First-principles data

With r2SCAN, we obtain for ZrIn3 (I4/mmm) a bulk modulus of 86 GPa.
With r2SCAN+rVV10, we obtain for ZrSeS2 (P21/m) a bulk modulus of 39 GPa.
With r2SCAN, we obtain for TiMnRuGa (F-43m) a bulk modulus of 146 GPa.
With r2SCAN+rVV10, we obtain for Ba6BiP3 (P21/m) a bulk modulus of 29 GPa.
With r2SCAN, we obtain for Tb3ReB7 (Cmcm) a bulk modulus of 175 GPa.
Calculations on NaBaBO3 (C2/m) with r2SCAN yield a bulk modulus of 73 GPa.
Calculations on YMgZn17 (R3m) with r2SCAN yield a bulk modulus of 87 GPa.
Calculations on HfPdPtAu (I-4m2) with r2SCAN yield a bulk modulus of 205 GPa.